First-principles data

compound; symmetry; case; theory; remark; result
OH⁺ + TaF3 + 2e⁻ fragmentation channel of gas-phase TaF3(OH) under electron impact; -; -; PBE0-D3(BJ)//ωB97X-D3(BJ); not checked against measurements; thermochemical threshold at 0 K 17.70 eV
monoclinic hafnium(IV) oxide; P2_1/c; Mn substituting for Hf (Mn_Hf), μ_tot(q = -1) = 4 μB, μ_tot(q = -2) = 5 μB; DFT-HSE06; -; "(-/2-) defect level above the top of the valence band 2.86 eV; (-/2-) defect level below the bottom of the conduction band 2.86 eV"
shorted parallel-plate capacitor made of (0001)-oriented WZ Zn0.67Mg0.33O and (111)-oriented, titanium-terminated TiN electrodes; -; 8 cation planes thick, ordered alloy with zigzag chains of the rarer cation, rock-salt TiN strained to fit the film, single domain, planes counted from the interface that the polarization points away from; r²SCAN+rVV10; "not checked against measurements; the electrode is strained by up to 6.1%; an interface reacted"; "mean Bader charge per cation in cation plane 1 1.01 e; mean Bader charge per cation in cation plane 2 1.37 e; mean Bader charge per cation in cation plane 3 1.39 e; mean Bader charge per cation in cation plane 4 1.40 e; mean Bader charge per cation in cation plane 5 1.41 e; mean Bader charge per cation in cation plane 6 1.40 e"
InGaZnO4 quenched into the amorphous state at 3 K ps⁻¹; -; "O atom (bonded to 1 In, 1 Ga and 1 Zn; 3.36 Å from the defect) at an O vacancy (charge 0; the missing O was bonded to 2 In and 1 Ga; nearest metals Ga at 1.5 Å, In at 1.8 Å, In at 2.4 Å, Zn at 3.2 Å and Zn at 3.2 Å)"; HSE06 on r²SCAN geometries; "such values missed their lab check; a learned potential made the glass"; ¹⁷O quadrupolar coupling constant C_Q 5.30 MHz
α-quartz SiO2; P3221; interstitial Si, net spin 0 μB at charge +4 and 1 μB at charge +3, in a metastable form at charge +4; HISS; "one charge is never the lowest (negative U); an unsure charge correction"; "ΔQ (+4/+3) 9.23 amu^½ Å; maximum ionic displacement between the +4 and +3 charge states 0.71 angstrom"
amorphous multicomponent oxide with In, Ga and Zn cations in a mole ratio of 1:1:4; -; "Zn atom (bonded to 4 O; 2.55 Å from the defect) at an O vacancy holding one H (charge +1; as H on metal; the missing O was bonded to 4 Zn; nearest metals Zn at 2.1 Å, Zn at 2.3 Å, Zn at 2.4 Å, Zn at 2.6 Å and Zn at 3.3 Å)"; LAK on r²SCAN geometries; "such values missed their lab check; a learned potential made the glass; includes a lasting rearrangement of the glass"; C_Q(⁶⁷Zn) 20.1 MHz
nickel disilicide (NiSi2); Fm-3m; unsupported (100) film with a thickness of 0.45 nm, made, thickness 3 atomic layers, two Si-terminated surfaces, T = 300 K, I ∥ [001]; DFT-r2SCAN; not checked against measurements; "conductance per unit width in the ballistic limit (Fermi energy shifted by -0.2 eV) 8.41 G₀/nm; conductance per unit width in the ballistic limit (Fermi energy shifted by -0.1 eV) 8.72 G₀/nm; conductance per unit width in the ballistic limit (Fermi energy shifted by +0.1 eV) 8.43 G₀/nm; conductance per unit width in the ballistic limit (Fermi energy shifted by +0.2 eV) 8.31 G₀/nm"
reaction Mo((CH3)3CN)2(N(CH3)2)2* + O* → Mo(CH3C(CH2)(CH3)N)((CH3)3CN)(N(CH3)2)2* + OH* on Mo(110); -; -; harmonic transition-state theory on r²SCAN+rVV10//rev-vdW-DF2; the same calculation in rev-vdW-DF2 missed its lab check on barriers; "log10 of the forward rate coefficient in s⁻¹ per surface site at 200 °C, for unit coverages of the reactants -3.4; log10 of the forward rate coefficient in s⁻¹ per surface site at 300 °C, for unit coverages of the reactants -0.5; log10 of the forward rate coefficient in s⁻¹ per surface site at 400 °C, for unit coverages of the reactants 1.4; log10(k_rev/s⁻¹) at 300 °C, per site at unit coverages 4.8"
m-ZrO2(-111) fluorinated to 18.0 F per nm²; -; reaction Zr* + 4 F* + 2 NH3(g) → Zr vacancy + ZrF4(NH3)2(g) at a top Zr atom (originally bonded to already come out onto the surface, 6.4 Å from its site, and has 6 F), with surface reconstruction, 1.33 nm² surface cell; r²SCAN+rVV10; "not checked against measurements; the surface has many rebuilt forms, and lower ones may exist; the surface is metastable, as it has a lower form"; overall reaction energy, normalized per atom removed 0.61 eV
reaction IrO(cod)* → IrO* + cod* on Ir(111); -; cod: 1,5-cyclooctadiene; RPBE//rev-vdW-DF2; -; forward barrier E_a,fwd, referenced to the adsorbed reactant 1.52 eV
amorphous Ta2O5 with 4.7 OH per nm²; -; "reaction Hf(NMe2)4 → HfC8H24N4(H2)* (in which the surface's O-H bond parts, with what it took from the surface in brackets; Hf(NMe2)4 = tetrakis(dimethylamido)hafnium) at a full inhibitor layer of bis(dimethylamino)dimethylsilane (bound by SiMe2(NMe2)2 + H* → SiC4H12N* + C2H7N; 3.1 per nm²), less one molecule per cell,, 1.27 nm² cell"; HSE06-D3(BJ)//r²SCAN+rVV10; "not checked against measurements; one patch of a glass that a learned potential made; the slab has a lower form"; energy change of reaction from isolated reactants to adsorbed products -1.83 eV
atomic Cl on the Ni/Si-terminated NiSi(010) surface; -; axes b < a < c, 1.7 Cl atoms/nm², most stable site; rev-vdW-DF2; -; "greatest distance moved by a host atom 0.09 angstrom; energy penalty for host lattice deformation 0.07 eV"
titanium(III) nitride (TiN); Fm-3m; isolated [111] wire in vacuum, 0.48 nm in diameter,, wire stoichiometry Ti7N7, 14-atom 1D unit cell, alternative spin state, summed moment 0.23 μB/cell, max. local moment 0.1 μB; PBEsol on rescaled r²SCAN geometries; -; ΔE per 14-atom cell with respect to the magnetic configuration with moments of up to 0.15 μB totalling 0.22 μB 0.031 eV
a shorted capacitor of polar (Pca21) ZrO2 (001) between Ru(0001) electrodes; -; 8 cation planes thick, hcp Ru strained to fit the film, abrupt single-domain model, polarization counted from cubic fluorite; r²SCAN+rVV10; "the same calculation in HSE06 missed its lab check; the electrode is strained by up to 5.5%"; "electron barrier Φ_e at the interface with negative bound polarization charge 1.98 eV; Φ_n (P pointing toward the interface) 2.18 eV; depth of the valence-band maximum below the electrode Fermi level (P away from the interface) 2.43 eV; Φ_p (P pointing toward the interface) 2.24 eV"
pre-reactive complex for the protonolysis reaction RhCl3 + HI → RhCl2I + HCl in the gas phase; -; multiplicity = 1; ωB97M-V//ωB97X-D3(BJ); "not checked against measurements; a ground state's spin is unsure"; H_rel (298 K, separated reactants as zero) -53.6 kJ/mol
BiAuLi2; F-43m; after r2SCAN structural relaxation; HSE06 + Boltzmann transport with a constant relaxation time; "the same calculation in r2SCAN missed its lab check on Hall coefficients for a constant mean free path; the lattice has imaginary phonons at 295 K in one or more functionals"; normal Hall coefficient at 295 K (low field, negative for n-type conduction) -11.4 ×10⁻¹⁰ m³/C
COOH(ads) → COH(ads) + O(ads) on the Ru(10-11) surface; -; -; optB88-vdW//rev-vdW-DF2; not checked against measurements; reaction energy relative to isolated adsorbed species, without coadsorbate interactions -0.95 eV
gaseous HfCl3I; -; name: trichloroiodohafnium; B2GP-PLYP-D3(BJ)//ωB97X-D3(BJ); "not checked against measurements; probably a little low, as the bonds to iodine come out too short"; "vertical first electron affinity 0.67 eV; vertical photodetachment energy of the anion 2.10 eV"
cleavage of the Si–O bond in Si(CH3)3-OH, a molecular model of low-k organosilicate glass, by aqueous H3PO4; -; 1 M etchant, +3 explicit H2O, direct reaction, no adduct formed; ωB97M-V/SMD//B3LYP-D4; "this method missed its lab check; the change with temperature is unreliable; a structure keeps a stray imaginary mode"; "effective activation Gibbs energy at 80 °C (maximum rise above the lowest preceding minimum, reactants included) 94.9 kJ/mol; log10 of the per-bond transition state theory rate in s⁻¹ at 80 °C in 1 M etchant -1.2; effective activation Gibbs energy at 160 °C (maximum rise above the lowest preceding minimum, reactants included) 107.8 kJ/mol; log10 of the per-bond transition state theory rate in s⁻¹ at 160 °C in 1 M etchant 0.0"
gaseous YCl⁺; -; doublet, cation of: yttrium monochloride; ωB97X-D3(BJ); -; "q_Hirshfeld(Y) 1.14 e; q_Hirshfeld(Cl) -0.14 e; Hirshfeld spin population on the Y atom 0.98; Hirshfeld spin population on the Cl atom 0.02"
amorphous indium gallium oxide with an atomic In:Ga ratio of 3:1; -; "Ga atom (with a share of the trapped electrons; neighbours O at 1.94 and 1.94 Å; H at 1.76 Å; nearest metal In at 2.77 Å; 1.76 Å from the defect) at an O vacancy holding one H (charge -1; as H on metal; the missing O was bonded to 3 In and 1 Ga; nearest metals In at 2.1 Å, Ga at 2.2 Å, In at 2.5 Å, In at 2.7 Å and In at 3.7 Å)"; r²SCAN ΔSCF; "not checked against measurements; a learned potential made the glass; it may ionize in a larger cell; metals trap two of the electrons, and in HSE06 such forms are almost never as stable as charge +1; without the cell's charged background, about 0.2 eV higher per unit of positive charge"; XPS chemical shift ΔE_b of the Ga 2p level relative to its mean in the defect-free film -0.59 eV
Si(100)-(2×1) surface bearing one OH and one H per Si–Si dimer (all OH on the same side of the row) plus adsorbed atomic chlorine; -; coverage of 0.85 × 10¹⁴ cm⁻²; r²SCAN+rVV10; a bond of the surface opens; shortest Cl-Si bond length between adsorbate and surface 2.10 angstrom
copper (Cu); Fm-3m; random distribution of Si on the Cu sublattice, mean over directions with stationary atoms, 5.8 defects for every 100 sites of the host lattice; r²SCAN + Kubo-Greenwood on PBEsol geometries; not checked against measurements; "electrical resistivity in the T → 0 limit 15.5 μΩ·cm; residual resistivity per unit defect concentration 2.7 μΩ cm per % of sites"
pristine AlN(10-10); -; etch step CHF3(g) → CF2 (near the surface, with no covalent bond to it) + F (on 1 Al) + H (on 1 N) (CHF3 breaking its C-F bond), 0.93 nm² surface cell; RPBE//r²SCAN+rVV10; not checked against measurements; "activation energy E_a with respect to the adsorbed reactant state 0.18 eV; TS energy relative to isolated reactants 0.16 eV; E_a,rev 1.04 eV"
bare alpha-Al2O3 (0001); -; "surface O atom (bonded to H and 3 Al; donating an H bond to O; 0.1 Å below the adsorbate-free surface's top heavy atom) beside reacted HCOOH (split into CHO2 (on Al) and H (on O)), coverage 0.73 × 10¹⁴ cm⁻²"; r²SCAN ΔSCF on r²SCAN+rVV10 geometries; other products may be lower; "E_B(O 1s) (adsorbate-free surface E_vac = 0, calibrated to one experimental line) 537.21 eV; O 1s BE shift from the substrate signal 1.87 eV; initial-state O 1s chemical shift referenced to the substrate signal 1.19 eV; final-state contribution to the O 1s core-level shift relative to the substrate peak 0.68 eV"
pristine W(110); -; "C atom (in CH3; bonded to 3 H, and to 3 W of the surface; one of 2 alike) of reacted InMe3 (split into CH3In (on W) and 2 × CH3 (on W)), coverage 0.88 × 10¹⁴ cm⁻²"; RPBE ΔSCF on r²SCAN+rVV10 geometries; "its lab check passed, but had no case like this; other products may be lower"; binding energy of the C 1s photoemission line (zero at the Fermi level, calibrated using one measured line) 284.50 eV
gas-phase reaction SiI3CH3 → CH3 + SiI3; -; -; ωB97M-V//PBE0-D3(BJ); not checked against measurements; molar enthalpy of reaction at 298 K 360.9 kJ/mol
zinc-blende AlAs; F-43m; Be on Al's site; DFT-r2SCAN; -; "nearest-neighbor Be-As distance (charge state -1) 2.31 angstrom; off-center displacement of Be (charge state -1) 0.03 angstrom"
the gas-phase reaction In(OiPr)3 + HF → InF(OiPr)2 + iPrOH; -; -; ωB97M(2)//PBE0-D3(BJ); not checked against measurements; reaction enthalpy change, ΔH_rxn (298 K) -20.9 kJ/mol
neutral H atom interacting with a neutral Ga atom in vacuum; -; lowest state found, positive when the dipole vector (− to +) points toward Ga; scalar-relativistic r²SCAN; -; "net electric dipole at a pair distance of 0.25 Å -0.12 D; net electric dipole at a pair distance of 0.3 Å -0.14 D; net electric dipole at a pair distance of 0.35 Å -0.17 D; net electric dipole at a pair distance of 0.4 Å -0.21 D; net electric dipole at a pair distance of 0.45 Å -0.26 D; net electric dipole at a pair distance of 0.5 Å -0.31 D"
reaction 1/2 [Sc(N(CH3)2)3]2(g) + 3 AlH3(N(CH3)3)(g) → Al3Sc(s) + 3 N(CH3)3(g) + 3 HCN(g) + 6 H2(g) + 3 CH4(g); -; -; rev-vdW-DF2; this method missed its lab check, putting depositions too far uphill; "ΔE_elec of reaction 4.21 eV; free energy change of the reaction at 200 °C, 1 bar of each gas -3.92 eV; free energy change of the reaction at 300 °C, 1 bar of each gas -5.42 eV; free energy change of the reaction at 400 °C, 1 bar of each gas -6.92 eV"
gaseous Fe(allyl)2⁻; -; anion of: bis(allyl)iron; ωB97M-V//ωB97X-D3(BJ); a ground state's spin is unsure; spin degeneracy of the electronic ground state 4